r2SCAN+U+rVV10 predicts that tetragonal BiTi2O5 (bismuth titanium oxide) in P4/mmm has a magnetization M of 0.00 μB/atom. r²SCAN gives orthorhombic Mo5Mn6Si8 (molybdenum manganese silicide) in Pnma (remark: the magnetic order is undecided) a magnetization M of 0.78 μB/atom. r2SCAN+rVV10 gives monoclinic Rb4Ge3SiTe6 in P21 a magnetization M of 0.00 μB/atom. r²SCAN gives orthorhombic Ba3Ru2P4 (barium ruthenium phosphide) in Immm a magnetization M of 0.00 μB/atom. r2SCAN+rVV10 predicts that monoclinic CuNiFeKrS4 in C2/m has a magnetization M of 0.00 μB/atom. r2SCAN+U predicts that tetragonal LaMnAlO4 (lanthanum manganese aluminum oxide) in P4/nmm has a magnetization M of 0.00 μB/atom. r2SCAN+rVV10 gives 2H-WSeS a magnetization M of 0.00 μB/atom. r2SCAN+U predicts that trigonal ScRhTiO6 (scandium rhodium titanium oxide) in P312 has a magnetization M of 0.00 μB/atom. r2SCAN+rVV10 gives rhombohedral Cr3TeSe2 in R-3m (remark: the magnetic order is undecided) a magnetization M of 2.00 μB/atom. r²SCAN gives wurtzite BeSe in P63mc a magnetization M of 0.00 μB/atom. r²SCAN predicts that SrCl2 in Pnnm has a magnetization M of 0.00 μB/atom. r²SCAN gives rhombohedral MgBe6C2N2 in R3m a magnetization M of 0.00 μB/atom. r²SCAN gives cubic intermetallic LaLuMgAl in F-43m a magnetization M of 0.00 μB/atom. r²SCAN predicts that monoclinic ZrB3 (zirconium boride) in C2/m has a magnetization M of 0.00 μB/atom. r2SCAN+rVV10 predicts that monoclinic Y2RuO7 (yttrium ruthenium oxide) in Cm (remark: the magnetic order is undecided) has a magnetization M of 0.00 μB/atom. r²SCAN gives rhombohedral AgRuO3 (silver ruthenium oxide) in R-3 a magnetization M of 0.00 μB/atom. r²SCAN predicts that Rb3Hg3Cd in C2/m has a magnetization M of 0.00 μB/atom. PBEsol gives orthorhombic Th2ZrNbSb2 (thorium zirconium niobium antimonide) in Immm a magnetization M of 0.00 μB/atom. r²SCAN gives tetragonal BeGa2Te2 (beryllium gallium telluride) in I41/amd a magnetization M of 0.00 μB/atom. r²SCAN predicts that tetragonal Ag4TeO5 in I4/m has a magnetization M of 0.00 μB/atom. r²SCAN predicts that tetragonal Fe4Ni3PtSi16 (iron nickel platinum silicide) in P-4m2 has a magnetization M of 0.00 μB/atom. PBEsol gives rhombohedral intermetallic Fe2CoRhAl4 in R-3m a magnetization M of 0.00 μB/atom. r²SCAN gives orthorhombic MoMn2C (molybdenum manganese carbide) in C2221 a magnetization M of 1.30 μB/atom. r²SCAN predicts that monoclinic Sb2SiSe7 in P21 has a magnetization M of 0.00 μB/atom.